Formula  Symmetry  Case  Method  Theoretical VBM–CBM gap [eV]
(001)-oriented IrGaGe2 surface  Cmcm, orthorhombic  11.7 Å thick layer  DFT-HSE06  0.00
(110)-oriented CrNi4 surface  I4/m, tetragonal  3.9 Å thick layer  DFT-r2SCAN  0.00